Calculated properties

ZnGaInO4 (space group P2/m), Ga-site Os, ordered-cation model, N↑ − N↓ equivalent to 1 μB at q = +2 and 0 μB at q = +1 by r2SCAN (remark: the spin is unsure; such barriers missed their lab check, and real ones can be far lower) -> classical capture barrier from the configuration-coordinate curves (electron capture at charge +2) 0.02 eV, Marcus capture barrier (electron capture at charge +2) 0.02 eV, classical capture barrier from the configuration-coordinate curves (hole capture at charge +1) 0.07 eV, Marcus capture barrier (hole capture at charge +1) 0.07 eV